We ran ωB97M-V/SMD//B3LYP-D4 on the aqueous oxidation of the Ge-Ge bond of Ge(GeH3)(OH)2-GeH3 (a cluster model of germanium) by HOCl (3 further explicit waters, etchant at 1 mol/L, multistep oxidation) (remark: this method missed its lab check) and found that its electronic energy ΔE of the prereaction complex referenced to the free reactants is -44.6 kJ mol⁻¹, its E_elec rel. to isolated reactants (TS1, Ge-O formation, 3 × H transfer) is 20.7 kJ mol⁻¹, its ΔE_el(separated reactants → intermediate adduct) is -36.4 kJ mol⁻¹, its electronic energy of the second transition state relative to the separated reactants (Ge-O forms, Ge-Ge breaks and O-Cl breaks) is 46.1 kJ/mol and its E_el(product complex) − E_el(separated reactants) is -367.8 kJ mol⁻¹.

We ran ωB97M-V/SMD//B3LYP-D4 on aqueous In-O scission with HBr as the etching species (In(OH)2(H2O)-OIn(OH)2(H2O) cluster for In2O3) (3 additional explicit water molecules, 1 M preassociated etchant, incoming ligand binds to the metal first) (remark: this method missed its lab check; includes the metal's uptake of water; the metal may hold too few waters; forms with a further bridge, which can be much lower, were left out) and found that its electronic energy ΔE of the prereaction complex referenced to the free reactants is -162.0 kJ mol⁻¹, its electronic energy of TS1 (In–Br bond formation) relative to the isolated reactants is -155.4 kJ mol⁻¹, its relative electronic energy of TS2 (In-O scission, separated reactants as zero) is -156.2 kJ mol⁻¹ and its E_el(product complex) − E_el(separated reactants) is -157.6 kJ mol⁻¹.

We ran ωB97M-V/SMD//B3LYP-D4 on the aqueous cleavage of the Si-C bond of Si(OH)3-CH2NH2 (a cluster model of a low-k film, as made or after a plasma) by water (3 further explicit waters, in pure water, associative path) (remark: this method missed its lab check) and found that its electronic energy ΔE of the prereaction complex referenced to the free reactants is -60.2 kJ mol⁻¹, its electronic energy of TS1 (Si–O bond formation) relative to the isolated reactants is -5.6 kJ mol⁻¹, its ΔE_el(separated reactants → intermediate adduct) is -47.6 kJ mol⁻¹, its relative electronic energy of transition state 2 (Si-C scission and H transfer, separated reactants as zero) is 42.5 kJ mol⁻¹ and its E_el(product complex) − E_el(separated reactants) is -165.8 kJ mol⁻¹.

When the aqueous cleavage of the Si-N bond of Si(OH)3-NHSiH3 (a cluster model of silicon nitride) by HO2⁻ (keeping its O-O bond) (3 additional explicit water molecules, 1 M etchant, associative mechanism) is calculated with ωB97M-V/SMD//B3LYP-D4 (remark: this method missed its lab check), the electronic energy ΔE of the prereaction complex referenced to the free reactants is -75.2 kJ mol⁻¹, the electronic energy of TS1 (Si–O bond formation) relative to the isolated reactants is -42.4 kJ mol⁻¹, the electronic energy of adduct IM1 with respect to the separated reactants is -67.3 kJ mol⁻¹, the electronic energy of the hydrogen-transfer transition state (TS2) referenced to the infinitely separated reactants is -29.4 kJ mol⁻¹, the electronic energy of the adduct intermediate IM2 with respect to the separated reactants is -49.4 kJ mol⁻¹ and the electronic energy change from the separated reactants to transition state 3 (hydrogen transfer) is -37.5 kJ mol⁻¹.

When the aqueous cleavage of the Si-O bond of Si(OSiH3)F2-OSiH3 (a cluster model of SiO2) by water (helped by acetic acid) (3 further explicit waters, etchant at 1 mol/L, associative path) is calculated with ωB97M-V/SMD//B3LYP-D4 (remark: this method missed its lab check), the electronic energy ΔE of the prereaction complex referenced to the free reactants is -35.8 kJ mol⁻¹, the electronic energy of TS1 (Si–O bond formation) relative to the isolated reactants is -29.2 kJ mol⁻¹, the electronic energy of adduct IM1 with respect to the separated reactants is -43.3 kJ mol⁻¹, the relative electronic energy of TS2 (2 H transfers, separated reactants as zero) is -13.3 kJ mol⁻¹, the electronic energy of the adduct intermediate IM2 with respect to the separated reactants is -45.6 kJ mol⁻¹ and the electronic energy change from the separated reactants to transition state 3 (hydrogen transfer) is -25.7 kJ mol⁻¹.

We ran ωB97M-V/SMD//B3LYP-D4 on the wet-etch step in which aqueous HF2⁻ breaks the Si-H bond of the silicon model cluster SiH(SiH3)2-H (3 additional explicit water molecules, 1 M etchant, associative mechanism) (remark: this method missed its lab check) and found that its electronic energy ΔE of the prereaction complex referenced to the free reactants is -19.9 kJ mol⁻¹, its E_elec rel. to isolated reactants (TS1, Si-F formation, 2 × H transfer) is 16.0 kJ mol⁻¹, its ΔE_el(separated reactants → intermediate adduct) is 8.5 kJ mol⁻¹, its electronic energy of transition state 2, where the silicon–hydrogen bond breaks and hydrogen is transferred, relative to infinitely separated reactants is 26.1 kJ mol⁻¹ and its E_el(product complex) − E_el(separated reactants) is -78.8 kJ mol⁻¹.

We ran ωB97M-V/SMD//B3LYP-D4 on the aqueous cleavage of the Si-O bond of Si(CH3)(OH)2-OSiH3 (a cluster model of a low-k organosilicate) by water (helped by F⁻) (3 additional explicit water molecules, 1 M etchant, associative mechanism) (remark: this method missed its lab check) and found that its electronic energy ΔE of the prereaction complex referenced to the free reactants is -56.2 kJ mol⁻¹, its electronic energy of TS1 (Si–O bond formation) relative to the isolated reactants is -1.1 kJ mol⁻¹, its ΔE_el(separated reactants → intermediate adduct) is -0.9 kJ mol⁻¹, its relative electronic energy of transition state 2 (Si-O scission and H transfer, separated reactants as zero) is 37.5 kJ mol⁻¹ and its E_el(product complex) − E_el(separated reactants) is -50.0 kJ mol⁻¹.

When HCl-induced aluminum–nitrogen bond cleavage in [Al(OH)3–NH2]⁻(aq) (a molecular model of AlN under basic conditions) (3 additional explicit water molecules, 1 M preassociated etchant, incoming ligand binds to the metal first) is calculated with ωB97M-V/SMD//B3LYP-D4 (remark: this method missed its lab check; includes the metal's uptake of water; the metal may hold too few waters), the electronic energy ΔE of the prereaction complex referenced to the free reactants is -175.7 kJ mol⁻¹, the electronic energy of TS1 (Al–Cl bond formation) relative to the isolated reactants is -165.8 kJ mol⁻¹, the electronic energy of the uncleaved intermediate with a new non-water group attached to the metal, relative to the sum of the isolated reactant energies is -171.7 kJ mol⁻¹, the relative electronic energy of TS2 (Al-N scission, separated reactants as zero) is -130.6 kJ mol⁻¹ and the E_el(product complex) − E_el(separated reactants) is -144.9 kJ mol⁻¹.